Simulation summary

| Formula | Symmetry | System | Method | Remark | Substitution energy [eV] |
|---|---|---|---|---|---|
| Ti₈C₅ | R3̄m, rhombohedral | Al at the Ti position (3-fold site), substituted fraction x = 1/16 | BEEF-vdW | doubtful: it includes the strain energy of another functional's geometry | 0.92 |
| GeSi5C2 | P3m1 | S substituting for C (next to 4 Si), 1 in 8 | MS-PBEl | doubtful: it includes the strain energy of another functional's geometry | -0.68 |
| Nb₄Ta₂CN₅ | Pmm2, orthorhombic | W at the Ta position (next to 6 N), substituted fraction x = 1/8 | r2SCAN | - | 1.41 |
| Ga₃Fe | P4₂/mnm, tetragonal | Ta at the Fe position, substituted fraction x = 1/8 | PBEsol | - | 2.27 |
| SnInBr₃ | R3c, rhombohedral | Mn at the In position, substituted fraction x = 1/6 | HSE06 | doubtful: it includes the strain energy of another functional's geometry | 0.71 |
| AuSb₂S₂ | P1̄, triclinic | Cd at the Au position, substituted fraction x = 1/6 | BEEF-vdW | doubtful: it includes the strain energy of another functional's geometry | 0.33 |
| cubic SnNb₃ | - | Ta at the Nb position, substituted fraction x = 1/24 | N12 | doubtful: it includes the strain energy of another functional's geometry | 0.24 |
| GaCo₂Zr₅ | I4/mcm, tetragonal | Zn at the Ga position, substituted fraction x = 1/4 | r²SCAN+rVV10 | - | 0.96 |
| Hg₄S₂SeTe | Pmm2, orthorhombic | As at the Se position, substituted fraction x = 1/4 | r2SCAN | - | 1.20 |
| BaRh4O8 | R-3m | P substituting for O (site 1 of 2), 1 in 16 | SevenNet-l3i5 (machine-learned potential) | - | 2.77 |
| Tl₃FrI₄ | Cmmm, orthorhombic | Cd at the Tl position (site 1 of 2), substituted fraction x = 1/12 | r2SCAN | - | 1.40 |
| Zn₂CdMg₂Te₅ | I4̄m2, tetragonal | Ag at the Mg position, substituted fraction x = 1/10 | LDA | doubtful: it includes the strain energy of another functional's geometry | 2.28 |
| In₄Pt₃ | R3̄m, rhombohedral | Ga at the In position (7-fold site), substituted fraction x = 1/16 | r2SCAN | - | -0.13 |
| Ge₂SnTe₄ | P1̄, triclinic | Bi at the Ge position, substituted fraction x = 1/10 | optB86b-vdW | doubtful: it includes the strain energy of another functional's geometry | -0.16 |
| L12 MnPt3 | Pm-3m | Pd substituting for Pt, 1 in 24 | r2SCAN | doubtful: it includes the strain energy of another functional's geometry | 0.20 |
| inverse perovskite SnSr₃O | - | Se at the Sn position, substituted fraction x = 1/8 | r2SCAN | doubtful | -0.24 |